Calculated properties

According to r2SCAN, Y3Ge5 in P-62m has a volume of 21.5 Å^3/atom.
According to r2SCAN, Ti2ZnB2 in I4_1/amd has a volume of 11.1 Å^3/atom.
At the r2SCAN level, K3OBr in C2/m shows a volume of 30.0 Å^3/atom.
According to r2SCAN, Lu2RuZn in Fm-3m has a volume of 19.2 Å^3/atom.